Simulation summary

LDA on r2SCAN+rVV10 geometries predicts that a free-standing (100) slab of polar orthorhombic (Pca21) Hf0.5Zr0.5O2 with 6 cation layers (polar along c, Hf and Zr ordered in alternate layers, after adsorption of 2 NH3 on each face of the 26 Å² cell) (remark: not checked against measurements; sensitive to the arrangement of H) has a ΔE_vac (P+ surface minus P− surface) of -0.63 eV. r2SCAN on r2SCAN+rVV10 geometries gives a free-standing rhombohedral (R3) HfO2(111) slab with 5 cation layers (indexed on a 5.1 × 5.1 × 5.1 Å cell, with 4 H2O taken up on each face per 44 Å² cell, faces named by its polarization as cut) (remark: not checked against measurements; the film left that phase as it relaxed, and what it became depends on the search; some molecules are loosely bound and turn easily; sensitive to the arrangement of H) a ΔE_vac (P+ surface minus P− surface) of 1.48 eV. r2SCAN on r2SCAN+rVV10 geometries gives a free-standing (011) slab of polar orthorhombic (Pca21) ZrO2 with 8 cation layers (polar axis [001], NH3-covered surfaces (1 NH3/38 Å² each)) (remark: not checked against measurements; it may have no barrier to the lower form; sensitive to the arrangement of H; only metastable) a ΔE_vac (P+ surface minus P− surface) of -1.94 eV.